First-principles data

[r²SCAN on HSE06 geometries] Si, defect pair of a substitutional gold impurity and interstitial vanadium, charge 0, spin 1, about C3v symmetry, nucleus: Si with 4 Si at 2.32 to 2.42 Å and 1 V at 2.51 Å, 2.51 Å from the atom with the most spin, mean of 3 alike (remark: the isotropic part lacks core polarization): ²⁹Si isotropic hyperfine coupling constant = 30.6 MHz, ²⁹Si anisotropic HFCC A_aniso (A∥ = A_iso + 2A_aniso) = 1.90 MHz
[HSE06 hybrid DFT] 4H-SiC, defect pair of a substitutional vanadium impurity at the silicon site and interstitial hydrogen, 4H polytype, charge -2, spin 1, on the quasi-cubic site of Si, about Cs symmetry, nucleus: Si with 4 C at 1.82 to 1.90 Å, 3.11 Å from the atom with the most spin, mean of 2 alike (remark: the isotropic part lacks core polarization): ²⁹Si isotropic hyperfine coupling constant = -15.9 MHz, ²⁹Si anisotropic HFCC A_aniso (A∥ = A_iso + 2A_aniso) = -0.95 MHz
[HSE06 hybrid DFT] zircon (ZrSiO₄), oxygen vacancy defect (Vac_O), charge +1, spin 1/2, about Cs symmetry, nucleus: Si with 3 O at 1.61 Å, with the most spin (remark: this charge is never the stable one; the isotropic part lacks core polarization): ²⁹Si isotropic hyperfine coupling constant = -493 MHz, ²⁹Si anisotropic HFCC A_aniso (A∥ = A_iso + 2A_aniso) = -40.8 MHz
[PBEsol on HSE06 geometries] α-quartz SiO2 [P3221], Hf on Si's site next to N on O's site, charge +2, spin 1/2, about C1 symmetry, nucleus: Si with 4 O at 1.58 to 1.74 Å, 2.74 Å from the atom with the most spin (remark: the isotropic part lacks core polarization): ²⁹Si isotropic hyperfine coupling constant = 6.38 MHz, ²⁹Si anisotropic HFCC A_aniso (A∥ = A_iso + 2A_aniso) = -1.07 MHz